Simulation summary

## hcp La(10-10) surface, 12.7-Å-thick slab
DFT-PBE results
remark: doubtful: it includes the strain energy of another functional's geometry
surface energy: 0.74 J/m^2

## ordered Mg0.5Zn0.5O(11-20) surface (R-3m, no. 166), 4.6-Å-thick slab
DFT (LDA) results
remark: doubtful: it includes the strain energy of another functional's geometry
surface energy: 2.29 J/m^2

## wurtzite InN(10-10) surface, 6.1-Å-thick slab
DFT-PBE results
surface energy: 1.10 J/m^2

## ordered Mo0.5W0.5Si2(100) surface (Cmmm, no. 65), 9.0-Å-thick slab
DFT (LDA) results
remark: doubtful: it includes the strain energy of another functional's geometry
surface energy: 2.54 J/m^2

## Zr2CN(100) surface (P4/nmm, no. 129), 6.5-Å-thick slab
SevenNet-0 (machine-learned potential) results
surface energy: 2.48 J/m^2

## ordered W0.25Mo0.75(110) surface (Cmme, no. 67), 6.5-Å-thick slab
DFT-PBE results
surface energy: 3.19 J/m^2

## PtTe(10-11) surface (R-3m, no. 166), 6.8-Å-thick slab
PET-MAD-S 1.6 (machine-learned potential) results
surface energy: 0.56 J/m^2

## NbV2Si6(001) surface (C222, no. 21), 6.5-Å-thick slab
PET-OMAD-S (machine-learned potential) results
surface energy: 2.21 J/m^2

## nickeline (NiAs) (P63/mmc), (11-20) surface, 5.4 Å film
vdW-DF-C09 results
surface energy: 1.55 J/m^2

## NaLiSiH6(110) surface (F-43m, no. 216), 5.0-Å-thick slab
MACE-MPA-0 (machine-learned potential) results
surface energy: 0.35 J/m^2

## LuTaO4(001) surface (P2/c, no. 13), 5.2-Å-thick slab
PET-MAD-S 1.6 (machine-learned potential) results
surface energy: 1.51 J/m^2

## MgZr(11-20) surface (R-3m, no. 166), 6.1-Å-thick slab
DFT-PBEsol results
surface energy: 1.45 J/m^2

## Ga2AlPAs2(010) surface (Imm2, no. 44), 5.9-Å-thick slab
PBEsol+D3 results
surface energy: 0.90 J/m^2

## CsMn2P2(101) surface (I4/mmm, no. 139), 11.1-Å-thick slab
MACE-MPA-0 (machine-learned potential) results
surface energy: 0.81 J/m^2

## BiPd(11-20) surface (P63/mmc, no. 194), 4.3-Å-thick slab
PET-MAD-S 1.6 (machine-learned potential) results
surface energy: 0.64 J/m^2

## L12 Ag3Mg(111) surface, 9.6-Å-thick slab
CHGNet 0.3.0 (machine-learned potential) results
surface energy: 0.37 J/m^2

## Ru2PtNi(110) surface (Pmmm, no. 47), 8.7-Å-thick slab
DFT (r2SCAN) results
surface energy: 2.15 J/m^2

## ordered AlP0.6As0.4(010) surface (Imm2, no. 44), 9.8-Å-thick slab
DFT (r2SCAN) results
surface energy: 0.88 J/m^2

## MgO (Fm-3m), (001) surface, 17.0 Å film
LDA (VWN) results
remark: doubtful: it includes the strain energy of another functional's geometry
surface energy: 1.24 J/m^2
experiment: surface energy 1.2 J/m² ((001) face, extrapolated to 0 K, cleavage or contact angle)

## alpha-W(110) surface, 4.5-Å-thick slab
DFT-PBEsol results
surface energy: 3.45 J/m^2
experiment: W (Im-3m): mean surface energy 2.9 J/m² (crystal-vapour)

## ordered In0.5Ga0.5P(110) surface (Pmn21, no. 31), 10.7-Å-thick slab
DFT-PBE results
remark: doubtful: it includes the strain energy of another functional's geometry
surface energy: 0.81 J/m^2

## InGaAl2Sb4(010) surface (Cm, no. 8), 11.0-Å-thick slab
LAK results
remark: doubtful: it includes the strain energy of another functional's geometry
surface energy: 0.56 J/m^2

## rock-salt NaI(110) surface, 6.8-Å-thick slab
vdW-DF-cx results
surface energy: 0.32 J/m^2

## HfZr2CN2(010) surface (Imm2, no. 44), 4.6-Å-thick slab
DFT-PBEsol results
surface energy: 1.82 J/m^2